Computed values

crystal	space group	theory	resistivity ρ at 300 K [μΩ·cm]
Th₄Si₃Cl₂	P-3m1, trigonal	PBEsol	69